Task: estimate the r2SCAN on HSE06 geometries result for the point defect Ni_Si in beta-SiC (3C polytype, charge 0, spin 1, about Cs symmetry, nucleus: Si with 4 C at 1.88 to 1.90 Å, 3.09 Å from the atom with the most spin) (remark: the isotropic part lacks core polarization).
Answer: isotropic ²⁹Si hyperfine coupling a -5.89 MHz and axial ²⁹Si hyperfine coupling b (A∥ = a + 2b) 0.30 MHz

Task: estimate the HSE06 hybrid DFT result for the Au_Si-Se_Si associate in Si (charge 0, spin 1/2, about Cs symmetry, nucleus: Si with 4 Si at 2.32 to 2.36 Å, 3.84 Å from the atom with the most spin, mean of 2 alike) (remark: sensitive to the k-mesh; the isotropic part lacks core polarization).
Answer: isotropic ²⁹Si hyperfine coupling a -19.8 MHz and axial ²⁹Si hyperfine coupling b (A∥ = a + 2b) -2.53 MHz